Simulation summary

1. Pd5Ag2Cu (I4/mmm, no. 139): EAM (force field) bulk modulus 166 GPa
2. ordered Hf0.5Zr0.5Cu2 (F-43m, no. 216): PBEsol bulk modulus 147 GPa
3. PdAu4Sn (C2/m, no. 12): PBEsol bulk modulus 152 GPa
4. MgAgZn2 (I-4m2, no. 119): PBEsol bulk modulus 79 GPa
5. alpha-VIr: r2SCAN bulk modulus 296 GPa
6. Zr6AlC (R-3, no. 148): PBEsol bulk modulus 105 GPa
7. Si3GeSn2 (P3m1): PBEsol bulk modulus 66 GPa
8. Sn2Ge2Se3Te (Pm): rVV10 bulk modulus 26 GPa